Computed values

PBEsol+DMFT gives Cr substituting for Ta in 1T-TaS2 [P-3m1] (11.1% Cr) a highest long-lived on-site d-electron moment in the paramagnetic (PM) phase of 2.579 μ_B and a highest instantaneous on-site magnetic moment of the d electrons of 2.947 μ_B.
PBEsol+DMFT predicts that L12 VIr₃ has a highest long-lived on-site d-electron moment in the paramagnetic (PM) phase of 0.153 μ_B and a highest instantaneous on-site magnetic moment of the d electrons of 1.817 μ_B.
PBEsol+DMFT gives cubic MnFeNiGa [F4̄3m] a highest long-lived on-site d-electron moment in the paramagnetic (PM) phase of 3.077 μ_B and a highest instantaneous on-site magnetic moment of the d electrons of 3.342 μ_B.
PBEsol+DMFT gives cubic nickel [Fm3̄m] a highest long-lived on-site d-electron moment in the paramagnetic (PM) phase of 0.319 μ_B and a highest instantaneous on-site magnetic moment of the d electrons of 1.039 μ_B.
PBEsol+DMFT predicts that Pt2NiPdS8 [P-1] has a highest long-lived on-site d-electron moment in the paramagnetic (PM) phase of 0.118 μ_B, a highest instantaneous on-site magnetic moment of the d electrons of 1.124 μ_B and a mass enhancement m*/m of 1.092.
PBEsol+DMFT predicts that orthorhombic Y₂CoNi₃As₄ [C222] has a highest long-lived on-site d-electron moment in the paramagnetic (PM) phase of 0.638 μ_B and a highest instantaneous on-site magnetic moment of the d electrons of 1.486 μ_B.
PBEsol+DMFT gives the tetragonal SrNbIr (100) surface [P4/nmm] (film 6.8 angstroms in thickness) a highest long-lived on-site d-electron moment in the paramagnetic (PM) phase of 0.735 μ_B, a highest instantaneous on-site magnetic moment of the d electrons of 1.920 μ_B and a mass enhancement m*/m of 1.397.
PBEsol+DMFT predicts that substitutional Pt on the Fe site (Pt(Fe)) (site 1 of 3) in tetragonal Fe₇Co [I4/mmm] (1 out of 28) has a highest long-lived on-site d-electron moment in the paramagnetic (PM) phase of 1.980 μ_B and a highest instantaneous on-site magnetic moment of the d electrons of 2.441 μ_B.
PBEsol+DMFT predicts that Co4PdNi [P3m1] has a highest long-lived on-site d-electron moment in the paramagnetic (PM) phase of 1.053 μ_B, a highest instantaneous on-site magnetic moment of the d electrons of 1.703 μ_B and a mass enhancement m*/m of 2.293.
PBEsol+DMFT predicts that a neutral vacancy on the O sublattice (V(O)) (4-fold site) in rhombohedral Bi₂InFeO₆ [R3] (periodic cell with 30 atoms) has a highest long-lived on-site d-electron moment in the paramagnetic (PM) phase of 4.724 μ_B and a highest instantaneous on-site magnetic moment of the d electrons of 4.750 μ_B.
PBEsol+DMFT predicts that tetragonal MnCo₂Al [P4/mmm] has a highest long-lived on-site d-electron moment in the paramagnetic (PM) phase of 3.180 μ_B and a highest instantaneous on-site magnetic moment of the d electrons of 3.415 μ_B.
PBEsol+DMFT predicts that tetragonal TaNbW₆ [P4/mmm] has a highest long-lived on-site d-electron moment in the paramagnetic (PM) phase of 0.000 μ_B and a highest instantaneous on-site magnetic moment of the d electrons of 1.692 μ_B.
PBEsol+DMFT gives Ag2MnGeS4 [I-4] a highest long-lived on-site d-electron moment in the paramagnetic (PM) phase of 4.750 μ_B and a highest instantaneous on-site magnetic moment of the d electrons of 4.778 μ_B.
PBEsol+DMFT gives rhombohedral NiAl₆ [R3̄] a highest long-lived on-site d-electron moment in the paramagnetic (PM) phase of 0.044 μ_B, a highest instantaneous on-site magnetic moment of the d electrons of 0.994 μ_B and a mass enhancement m*/m of 1.076.
PBEsol+DMFT predicts that substitutional Co on the Mn site (Co(Mn)) in L12 MnPt₃ [Pm3̄m] (25% Co-doped) has a highest long-lived on-site d-electron moment in the paramagnetic (PM) phase of 3.903 μ_B and a highest instantaneous on-site magnetic moment of the d electrons of 4.018 μ_B.
PBEsol+DMFT gives substitutional Cu on the Mn site (Cu(Mn)) (7-fold site) in hexagonal LaMn₃Ge₂ [P6₃/mmc] (16.7% Cu-doped) a highest long-lived on-site d-electron moment in the paramagnetic (PM) phase of 3.588 μ_B and a highest instantaneous on-site magnetic moment of the d electrons of 3.726 μ_B.
PBEsol+DMFT gives substitutional Al on the As site (Al(As)) in a sheet of Co₂AsTe₂ (1 out of 7) a highest long-lived on-site d-electron moment in the paramagnetic (PM) phase of 0.116 μ_B and a highest instantaneous on-site magnetic moment of the d electrons of 1.366 μ_B.
PBEsol+DMFT gives ScCoPdAl [F-43m] a highest long-lived on-site d-electron moment in the paramagnetic (PM) phase of 0.500 μ_B, a highest instantaneous on-site magnetic moment of the d electrons of 1.466 μ_B and a mass enhancement m*/m of 1.599.
PBEsol+DMFT gives Hf2MnFe3 [R-3m] a highest long-lived on-site d-electron moment in the paramagnetic (PM) phase of 1.086 μ_B, a highest instantaneous on-site magnetic moment of the d electrons of 2.284 μ_B and a mass enhancement m*/m of 1.926.
PBEsol+DMFT predicts that tetragonal Mn₃RuIn₄Sn₄ [P4] has a highest long-lived on-site d-electron moment in the paramagnetic (PM) phase of 3.023 μ_B and a highest instantaneous on-site magnetic moment of the d electrons of 3.278 μ_B.
PBEsol+DMFT gives the trigonal Rb₂RhF₆ (112̄0) surface [P3̄m1] (film 8.8 angstroms in thickness) a highest long-lived on-site d-electron moment in the paramagnetic (PM) phase of 0.901 μ_B, a highest instantaneous on-site magnetic moment of the d electrons of 1.355 μ_B and a mass enhancement m*/m of 1.001.
PBEsol+DMFT gives CoNi3Al3 [Imm2] a highest long-lived on-site d-electron moment in the paramagnetic (PM) phase of 0.709 μ_B, a highest instantaneous on-site magnetic moment of the d electrons of 1.515 μ_B and a mass enhancement m*/m of 1.857.
PBEsol+DMFT gives hexagonal CrIr₅ [P6̄2m] a highest long-lived on-site d-electron moment in the paramagnetic (PM) phase of 0.285 μ_B, a highest instantaneous on-site magnetic moment of the d electrons of 2.062 μ_B and a mass enhancement m*/m of 1.089.
PBEsol+DMFT gives substitutional Fe on the Ti site (Fe(Ti)) in A15 Ti₃Pt (1 out of 24) a highest long-lived on-site d-electron moment in the paramagnetic (PM) phase of 0.499 μ_B and a highest instantaneous on-site magnetic moment of the d electrons of 1.896 μ_B.